Calculated properties

Calculations on RbBaZrNbO6 (P4/nmm) with DFT-r2SCAN yield a static permittivity that screens a point charge of 111.4.

Calculations on TiO2 (Pbcn) with DFT-r2SCAN yield a static permittivity that screens a point charge of 328.7.

With DFT-r2SCAN, we obtain for ordered Sn0.25Ge0.5Si0.25 (I-42d) a static permittivity that screens a point charge of 16.5.

With DFT-r2SCAN, we obtain for Nd2GeO4 (C2/m) a static permittivity that screens a point charge of 13.7.

With r²SCAN+rVV10, we obtain for ScAlSe3 (scandium aluminum selenide) (Pnma) a static permittivity that screens a point charge of 10.4.

With DFT-r2SCAN, we obtain for Ga2Al2GeSb2Te (P222) a static permittivity that screens a point charge of 14.1.

Calculations on Hg2CdZn2Be3Te8 (P-4) with r²SCAN+rVV10 yield a static permittivity that screens a point charge of 12.1.

With r²SCAN+rVV10, we obtain for Y2Se3 (yttrium selenide) (C2/m) a static permittivity that screens a point charge of 15.3.

With r²SCAN+rVV10, we obtain for GaAl2Sb3 (gallium aluminum antimonide) (Cc) a static permittivity that screens a point charge of 12.7.

With r²SCAN+rVV10, we obtain for YAg5Te4 (C2/c) a static permittivity that screens a point charge of 21.4.

Calculations on MgTe2 (magnesium telluride) (Pnnm) with r²SCAN+rVV10 yield a static permittivity that screens a point charge of 12.1.

With r²SCAN+rVV10, we obtain for Zn2Al3Sb3Te2 (Cmc2_1) a static permittivity that screens a point charge of 10.9.

Calculations on Mg3SeS2 (Immm) with DFT-r2SCAN yield a static permittivity that screens a point charge of 15.7.

With r²SCAN+rVV10, we obtain for LiSr2CuAs2 (lithium strontium copper arsenide) (P-6m2) a static permittivity that screens a point charge of 17.6.

Calculations on MgHgGe2P4 (I-4) with r²SCAN+rVV10 yield a static permittivity that screens a point charge of 13.4.

Calculations on NaBiSe2 (sodium bismuth selenide) (Fd-3m) with r²SCAN+rVV10 yield a static permittivity that screens a point charge of 45.0.

With DFT-r2SCAN, we obtain for CuAl3P2Se2 (P-4m2) a static permittivity that screens a point charge of 9.2.

Calculations on ordered LiMg0.5Zn0.5P (I-42d) with r²SCAN+rVV10 yield a static permittivity that screens a point charge of 12.8.

Calculations on BiInSe3 (R3m) with r²SCAN+rVV10 yield a static permittivity that screens a point charge of 34.2.

Calculations on Ca3MgTe2Se2 (Pmm2) with DFT-r2SCAN yield a static permittivity that screens a point charge of 15.6.

With DFT-r2SCAN, we obtain for Ba2NdSbO6 (R-3) a static permittivity that screens a point charge of 22.1.

With r²SCAN+rVV10, we obtain for ordered Mg0.5Hg0.5Ge0.5Si0.5As0.5P1.5 (P1) a static permittivity that screens a point charge of 13.6.

With DFT-r2SCAN, we obtain for Sr4Ti3GeO12 (R-3m) a static permittivity that screens a point charge of 113.1.

With r²SCAN+rVV10, we obtain for ZnAlSbTe (Cc) a static permittivity that screens a point charge of 11.5.